## isolated Ar⁰–Zr⁰ atom pair, lowest-lying electronic state obtained
scalar-relativistic r²SCAN results
energy of the next electron configuration found above the lowest (0.3 Å apart): 0.88 eV
energy of the next electron configuration found above the lowest (0.35 Å apart): 0.09 eV
energy of the next electron configuration found above the lowest (0.4 Å apart): 0.55 eV
energy of the next electron configuration found above the lowest (0.45 Å apart): 0.60 eV
energy of the next electron configuration found above the lowest (0.5 Å apart): 0.49 eV
energy of the next electron configuration found above the lowest (0.6 Å apart): 0.59 eV

## HCl adsorbed on clean Si(100)-p(2×2) with tilted dimers, 6.8 molecules nm⁻², lateral cell area of 1.18 nm²
r²SCAN+rVV10 results
remark: a rebuilt layer, which a real surface needn't reach; from a provisional projection
mean ICOHP of the intact back bonds to Si before the modification (lifted surface Si bonded to 3 Cl of the added atoms): -5.84 eV
mean ICOHP of the intact back bonds to Si after the modification (lifted surface Si bonded to 3 Cl of the added atoms): -5.64 eV

## cubic boron arsenide (space group #216), C_i
r²SCAN with HSE06 band edges results
remark: a lower state may be missing
highest stable charge: 1 e
lowest stable charge: -1 e

## amorphous In-Zn-O with In:Zn = 1:3, In atom (bonded to 6 O; 2.62 Å from the defect) at interstitial H (charge +1; as a hydroxyl; nearest metals Zn at 2.3 Å, Zn at 2.3 Å, Zn at 2.5 Å, Zn at 2.5 Å and In at 2.6 Å)
HSE06 on r²SCAN geometries results
remark: such values missed their lab check, which had only other elements; a learned potential made the glass
quadrupole coupling C_Q of ¹¹⁵In: 142 MHz